Calculated properties

| Crystal | Space group | Case | Functional | Result |
|---|---|---|---|---|
| tetragonal CaAg₂SnSe₄ | No. 121 | in the unit cell of CaAg₂SnS₄ | evGW0@r2SCAN | calculated energy band gap 1.9 eV |
| cubic ordered ZrSi₀.₅Ge₀.₅ | No. 225 | under an applied pressure of 12 GPa | PBEsol+SOC | near-Fermi-level density of states (DOS, window half-width ≈ 0.2 eV) 1.288 states/eV per atom; average Fermi velocity 3.449 10⁵ m/s |
| rhombohedral Hf₂MnNi₃ | No. 166 | - | r²SCAN | atomic volume 14 Å³/atom |
| orthorhombic CsAsS₃ | No. 71 | - | M06-SX | calculated lowest direct band-gap energy E_dir 2.995 eV |